tetragonal As1 La1 Ru2 Si1(100) (I4mm, No. 107), d_slab = 12.6 Å by HSE06 => N(E) within ~0.2 eV of EF 0.292 states/eV per atom
tetragonal Ag1 Mg1 Sr1(100) (P4/nmm, No. 129), d_slab = 11.3 Å by r²SCAN => N(E) within ~0.2 eV of EF 0.594 states/eV per atom